Simulation summary

The band of the antisymmetric C-H stretch of CH3 bonded to C (the higher in wavenumber of 2 such; one mode per cell) at the reacting site after the step O-MoCl4* + BEt3 → O-MoEtCl3* + BEt2Cl (earlier: MoCl5 binds at O-H and loses Cl as HCl) on SiO<sub>2</sub>(101) (α-cristobalite, 4.9 single silanols/nm²) (1.6 nm² surface cell) was studied in r2SCAN+rVV10 (remark: not checked against measurements; the product may have lower forms), where its IR intensity per cell with the field normal to the surface equals 0.0 km/mol.